ZnTh(BO3)2 [P-4n2] by LDA → calculated least direct gap 4.13 eV
NiMnN [P4/mmm] by r2SCAN → largest atomic moment 3.07 μB, magnetisation 0.00 T, size of the spin polarisation at Fermi level 0.0 %, lead of parallel spins over the best other order -88.1 meV per magnetic atom
rock-salt manganese(II) oxide by r²SCAN+U → density 5.38 g/cm³, energy above competing phases -104 meV/atom; vs experimental value: density = 5.39 g/cm³ (single crystal, 298 K)
BaZn(CO3)2 [R-3c] by HSE06 → calculated band gap 5.89 eV
K6CrMoO7F4 [P3m1] by r2SCAN → electronic permittivity by r2SCAN 2.37
Heusler Co2MnSi [Fm-3m], double counting: fixed, kelvin: 600 by PBEsol+DMFT at 600 K with a fixed double counting, paramagnetic → paramagnet's gap by DMFT 0.0 eV, paramagnet's largest lasting local moment along one axis by DMFT 3.3 μB, largest instantaneous local moment along one axis by DMFT 3.50 μB; vs experimental value: Co2MnSi (full-Heusler, Fm-3m): band gap = 0 eV (metallic, no gap)
strontium zinc oxide [P4/nmm] by r2SCAN → formation energy -2.06 eV/atom
Li2ThO3 [C2/c] by r2SCAN → density 5.71 g/cm³, energy above competing phases 186 meV/atom, cohesive energy 5.84 eV/atom